Calculated properties

crystal & symmetry & case & method & remark & result \\
\hline
TiV2O4 & Fd-3m & gap: HSE06, wavelength: 589, thickness: 30 & r2SCAN+U with independent particles and HSE06's gap, where absorption reaches 1 per μm & by direct transitions alone, 0.11 eV above the indirect gap & photon energy at which absorption reaches 1 per μm 2.18 eV \\
trigonal Ga2SnSe3 & P3m1 & - & r2SCAN+rVV10 with independent particles and HSE06's gap, where absorption reaches 1 per μm & by direct transitions alone, 0.37 eV above the indirect gap & photon energy at which absorption reaches 1 per μm 1.85 eV \\
monoclinic LiAgTiO3 & C2/m & gap: HSE06, wavelength: 589, thickness: 500 & r2SCAN with independent particles and HSE06's gap, where absorption reaches 1 per μm & by direct transitions alone, 0.06 eV above the indirect gap & photon energy at which absorption reaches 1 per μm 3.26 eV \\
monoclinic ordered In2Te3.5Se1.5 & Pm & gap: HSE06, wavelength: 1310, thickness: 500 & r2SCAN+rVV10 with independent particles and HSE06's gap, where absorption reaches 1 per μm & by direct transitions alone, 0.21 eV above the indirect gap & photon energy at which absorption reaches 1 per μm 1.89 eV \\
monoclinic Zn4Sn2SeS3Cl8 & P2/c & gap: HSE06, wavelength: 589, thickness: 500 & r2SCAN with independent particles and HSE06's gap, where absorption reaches 1 per μm & by direct transitions alone, 0.40 eV above the indirect gap & photon energy at which absorption reaches 1 per μm 2.66 eV \\
orthorhombic gallium monoxide & Pbca & - & r2SCAN with independent particles and HSE06's gap, where absorption reaches 1 per μm & - & photon energy at which absorption reaches 1 per μm 3.13 eV \\
orthorhombic aluminum antimonate & Cmmm & gap: G0W0, wavelength: 589, thickness: 500 & r2SCAN with independent particles and G0W0's gap, where absorption reaches 1 per μm & 0.72 eV above the gap & photon energy at which absorption reaches 1 per μm 5.42 eV \\
orthorhombic TbCuO3 & Pnma & - & r2SCAN+U with independent particles and r2SCAN+U's gap, where absorption reaches 1 per μm & by direct transitions alone, 0.16 eV above the indirect gap & photon energy at which absorption reaches 1 per μm 1.21 eV \\
stannite Cu2CdGeTe4 & - & - & r2SCAN+rVV10 with independent particles and HSE06's gap, where absorption reaches 1 per μm & by direct transitions alone, 0.08 eV above the indirect gap & photon energy at which absorption reaches 1 per μm 0.76 eV \\
tetragonal GaAlTe5 & I-4 & - & an independent-particle absorption spectrum (r2SCAN+rVV10, shifted to HSE06's gap) & by direct transitions alone, 0.20 eV above the indirect gap & photon energy at which absorption reaches 1 per μm 1.97 eV \\
orthorhombic LiLuTiO4 & Pnma & - & an independent-particle absorption spectrum (r2SCAN, shifted to HSE06's gap) & - & photon energy at which absorption reaches 1 per μm 4.10 eV; long-wave birefringence by independent particles 0.116; spread of the onset of absorption between polarisations 0.13 eV; long-wave refractive index by independent particles 2.10; electronic permittivity by independent particles 4.41; absorption coefficient at 589 nm 0.00 per μm \\
Ca2IrNbO6 & P21/c & - & r2SCAN with independent particles and HSE06's gap, where absorption reaches 1 per μm & - & photon energy at which absorption reaches 1 per μm 2.69 eV \\
rhombohedral YZr3Rh3PtSb4 & R3m & - & r2SCAN with independent particles and HSE06's gap, where absorption reaches 1 per μm & 0.52 eV above the gap & photon energy at which absorption reaches 1 per μm 1.95 eV \\
orthorhombic CaTi2O4 & Cmcm & - & r2SCAN+U with independent particles and r2SCAN+U's gap, where absorption reaches 1 per μm & - & photon energy at which absorption reaches 1 per μm 1.52 eV \\
tetragonal digallium pentatelluride & I4/m & - & an independent-particle absorption spectrum (r2SCAN+rVV10, shifted to HSE06's gap) & by direct transitions alone, 0.10 eV above the indirect gap & photon energy at which absorption reaches 1 per μm 1.61 eV \\
trigonal Ta2V4O9 & P-3c1 & - & r2SCAN+U with independent particles and r2SCAN+U's gap, where absorption reaches 1 per μm & - & photon energy at which absorption reaches 1 per μm 1.73 eV \\